HSE06 + SOC gives electrons in Cd5OS4 in No. 119 a Seebeck coefficient at room temperature and a carrier concentration of 1e+18 cm⁻³ of -267 uV/K, a Seebeck coefficient at room temperature and a carrier concentration of 1e+19 cm⁻³ of -103 uV/K and a Seebeck coefficient at room temperature and a carrier concentration of 1e+20 cm⁻³ of -28 uV/K. DFT-r2SCAN predicts that CaCu3Ga2Sb2O12 in No. 201 (at 300 kelvin) has a wavenumber below which modes carry 50% of the heat in a polycrystal with 100 nm grains of 88 1/cm and a wavenumber below which modes carry 90% of the heat in a polycrystal with 100 nm grains of 209 1/cm. DFT-r2SCAN predicts that ZrSe2 (zirconium(IV) selenide) in No. 11 has a maximum phonon frequency of 261 1/cm, a highest long-wavelength LO phonon frequency ωLO of 261 1/cm, a mean vibrational frequency of 153 1/cm, a Debye temperature θD from the average phonon frequency of 293 K, a largest phonon DOS gap of 0 1/cm and a zero-point energy correction of 28.4 meV/atom. DFT-r2SCAN gives Ca4GeP4 in No. 137 (at 600 kelvin) a wavenumber below which modes carry 50% of the heat in a polycrystal with 100 nm grains of 60 1/cm and a wavenumber below which modes carry 90% of the heat in a polycrystal with 100 nm grains of 167 1/cm. r2SCAN+rVV10 gives stannite Cu2ZnGeTe4 an average frequency weighted by the Cu partial VDOS of 135 1/cm, an average frequency weighted by the Zn partial VDOS of 134 1/cm, an average frequency weighted by the Ge partial VDOS of 175 1/cm and an average frequency weighted by the Te partial VDOS of 118 1/cm. DFT-r2SCAN predicts that In2O(PO4) in P-1 (at 600 K) has a lattice thermal conductivity κL of an individual 100 nm crystallite along the a axis of 1.8 W/mK, a grain-interior phonon thermal conductivity parallel to b at 100 nm grain size of 2.0 W/mK and a lattice thermal conductivity along the c axis within a single 100 nm grain of 1.4 W/mK. r2SCAN + SOC gives electrons in CuGePS in No. 160 (remark: The undoped crystal's own electrons and holes change the coefficient by 10 μV/K or more up to 10¹⁹ per cm³ at 300 K, up to 10²⁰ at 600 K and up to 10²⁰ at 900 K, and the second set's often at heavier doping and lower temperature too. Those values hang on the gap, and on giving electrons and holes the same relaxation time. r2SCAN usually makes a gap too narrow. HSE06 gives these bands a gap of 0.63 eV) a max. power factor/τ (Seebeck magnitude ≥ 100 μV/K, T = 600 K) of 37 ×10¹⁰ W/(m K² s). r2SCAN + SOC predicts that electrons in ReO2F3 (rhenium dioxytrifluoride) in No. 14 (remark: The electrons are so heavy that they may hop rather than move in bands, which the calculation assumes) has a Seebeck coefficient at 600 K and a carrier concentration of 1e+18 cm⁻³ of -850 uV/K, a Seebeck coefficient at 600 K and a carrier concentration of 1e+19 cm⁻³ of -652 uV/K, a Seebeck coefficient at 600 K and a carrier concentration of 1e+20 cm⁻³ of -454 uV/K and a Seebeck coefficient at 600 K and a carrier concentration of 1e+21 cm⁻³ of -254 uV/K. DFT-r2SCAN gives Pd2P2O7 (palladium(II) diphosphate) in No. 15 (at 300 kelvin) a cubic-to-harmonic force ratio in percent at classical thermal displacements of 13, a 4ph percentage of the scattering rate of heat-carrying modes of 28 and a percent of lattice heat conduction due to interband phonon tunneling of 4. DFT-r2SCAN gives Sc3NiPt2In3 in No. 189 a Tc assuming an effective Coulomb repulsion μ* of 0.10 of 2.3 K and a Tc assuming an effective Coulomb repulsion μ* of 0.16 of 0.80 K. DFT-r2SCAN gives MgAl2B28 in No. 8 a total-energy difference E(nonpolar reference) − E(polar) of 362 meV/atom. DFT-r2SCAN predicts that SnV4S8 in No. 216 has a mean vibrational frequency of 240 1/cm, a Debye temperature θD from the average phonon frequency of 460 K, a largest phonon DOS gap of 13 1/cm, a zero-point energy correction of 44.6 meV/atom and a cV(298 K) of 0.495 J/(g K). DFT-r2SCAN gives ordered CaHf0.5Zr0.5O3 in No. 14 (at 300 kelvin) a cubic-to-harmonic force ratio in percent at classical thermal displacements of 15, a 4ph percentage of the scattering rate of heat-carrying modes of 12 and a percent of lattice heat conduction due to interband phonon tunneling of 13. PBEsol + SOC gives Ta2MoRh in No. 225 a ħω_ph at 50% of cumulative ρ(77 K) of 13 meV. r2SCAN and r2SCAN+rVV10 gives Ba3SrCa2Te6 in No. 12 a static εr of 11.3. r2SCAN+rVV10 and r2SCAN gives Bi4Te3S3 in No. 160 a vibrational frequency with the highest IR intensity of 84 1/cm, an IR intensity of the most intense mode of 4818 km/mol, a total IR intensity of 7946 km/mol and a highest polar LO phonon frequency of 239 1/cm.